DFT results

When Al2AsP [Pmmn] (4 + 4 superlattice) is calculated with PBE, the average distance from As to its 6 nearest neighbors is 2.649 Å.
When ordered NbAs0.5P0.5 [Pmm2] (superlattice with 1/1 periodicity) is calculated with PBEsol, the average distance from As to its 6 nearest neighbors is 2.590 Å.